Calculated properties

AlGa3N2AsSb in Pmm2 by WC -> calculated band gap Eg 0.0 eV
W2NiAl3 in R-3m, -4.5% uniaxial strain along [0001] by OFR2 -> calculated band gap Eg 0.0 eV
InCuSe2 in P3m1, no. 156 by DFT (PBEsol) -> calculated band gap Eg 0.0 eV; vs experiment: InCuSe2 (chalcopyrite, I-42d): band gap 1.0 eV (direct)
HgSc2Se2Te2 in C2, +3% biaxial strain in the (001) plane, other dimensions held by DFT-LDA -> calculated band gap Eg 0.9 eV
ZnHg3CdS5 in R3m, no. 160, under 1 GPa pressure by HSE06 hybrid DFT -> calculated band gap Eg 0.9 eV
SrAl5 in F-43m by HSE06 hybrid DFT -> calculated band gap Eg 0.0 eV
TaLi3SSe3 in R3m, no. 160 by DD-PBE0 -> calculated band gap Eg 4.8 eV
BiMgAu in R-3m, no. 166 by HSE06 hybrid DFT -> calculated band gap Eg 0.0 eV
InScY2O in P4/mmm, no. 123 by OFR2 -> calculated band gap Eg 0.0 eV
Ni5Hf in Cmmm, no. 65, ε_biax = -1.5% in the (100) plane by DFT-LDA -> calculated band gap Eg 0.0 eV
MnNb3 in Cmmm, no. 65 by r2SCAN meta-GGA -> calculated band gap Eg 0.0 eV
AlPdTe4 in C2/m, no. 12, ε_biax = -0.8% in the (001) plane by HSE06 hybrid DFT -> calculated band gap Eg 0.0 eV
Sr2Ga3Al4Si in P-4m2 by DFT (PBEsol) -> calculated band gap Eg 0.0 eV
BaAs in P-62m, no. 189, lattice fixed to that of BaSb by r2SCAN meta-GGA -> calculated band gap Eg 0.5 eV
W2VSi2Ge in Cmmm by vdW-DF-cx -> calculated band gap Eg 0.0 eV
Zn2GeO4 in I-42m by HSE06 hybrid DFT -> calculated band gap Eg 4.0 eV; vs experiment: Zn2GeO4 (R-3): band gap 4.68 eV
MoAl2Sr2BaO9 in P-3m1, no. 164 by M08-HX -> calculated band gap Eg 5.6 eV
Ag5Cu3 in P4/mmm, +0.75% uniaxial strain along [110] by HSE06 hybrid DFT -> calculated band gap Eg 0.0 eV
CuLaO3 in R-3c, no. 167, -1.5% equibiaxial strain in (10-10), other strain components zero by TM -> calculated band gap Eg 0.0 eV
RuLa2Ge in Amm2, no. 38 by optB88-vdW -> calculated band gap Eg 0.0 eV
Cu2AuZr in Pmm2, no. 25 by r2SCAN meta-GGA -> calculated band gap Eg 0.0 eV
Al2In3P3As2 in R3m, no. 160, under 6 GPa pressure by HSE06 hybrid DFT -> calculated band gap Eg 1.5 eV
Pt5LaP in P4/mmm, no. 123 by HISS+SOC -> calculated band gap Eg 0.0 eV
MnIrTe4 in P2/m, no. 10 by vdW-DF-cx -> calculated band gap Eg 0.0 eV
Zn3CdMg2Te6 in P3m1, no. 156, ε_biax = +2.4% in the (0001) plane by ωB97X -> calculated band gap Eg 5.9 eV
GeTe in P3m1, no. 156 by vdW-DF3-opt2 -> calculated band gap Eg 0.0 eV; vs experiment: GeTe (amorphous): optical gap 0.7 eV (298 K, Tauc gap)
Li3PSSe3 in Cm, no. 8 by HSE06 hybrid DFT -> calculated band gap Eg 3.1 eV
CdBeGe2As4 in I-4, no. 82 by AM05 -> calculated band gap Eg 0.3 eV
Ni7CoTi4 in P2/m, no. 10 by HSE06 hybrid DFT -> calculated band gap Eg 0.0 eV
Al4N3As in Pmm2, no. 25 by HSE12s -> calculated band gap Eg 0.0 eV
Al3InP4 in I4/mmm, no. 139, lattice fixed to that of InAl3As4 by DFT (PBEsol) -> calculated band gap Eg 0.0 eV
Ga2LiSc in R-3m, no. 166, lattice fixed to that of ScCuGa2 by HSE06 hybrid DFT -> calculated band gap Eg 0.0 eV